First-principles data

| crystal | system | method | remark | infrared intensity lost (per cell, as that of one line of the same height) [km/mol] |
|---|---|---|---|---|
| OH-terminated α-cristobalite SiO2(101) with 4.9 single Si-OH groups per nm² | loss peak (mostly the antisymmetric deformation of CH3 bonded to Si) in the infrared difference spectrum (after less before, reacting groups only, field normal to the surface, 20 cm-1 line width) of the step O-SiMe3* + InMe3 → O-InMe2* + SiMe4 (earlier: SiMe3(NMe2) binds at O-H and loses NMe2 as HNMe2), 1.6 nm² cell | r2SCAN+rVV10 | not checked against measurements; the product may have lower forms | 6.6 |